First-principles data

r²SCAN run on SiTi5 [No. 189] finished: elastic stiffness C11 = 188 GPa, elastic stiffness C12 = 106 GPa, elastic stiffness C13 = 92.4 GPa, elastic stiffness C33 = 218 GPa, elastic stiffness C44 = 80.6 GPa
r²SCAN run on Cu3O18Se6Tl2 [No. 2] finished: elastic stiffness C44 = 11.9 GPa, elastic stiffness C55 = 20.3 GPa, elastic stiffness C66 = 31.7 GPa, elastic stiffness C14 = 0.9 GPa, elastic stiffness C15 = -1.4 GPa, elastic stiffness C16 = 8.4 GPa
r²SCAN run on Cr12Ga2S24Zn3 [No. 119] finished: theoretical bandgap = 0.89 eV
r²SCAN run on CsLi3S5Y2 [No. 63] finished: energy above the convex hull = 0.0 meV atom⁻¹, E_coh = 4.56 eV/atom, ρ = 3.27 g/cc